We ran PBEsol on an iron dopant on a beryllium site in zincblende BeTe (1 in every 16 substituted) and found that its theoretical gap between filled and empty levels is 0.000 eV.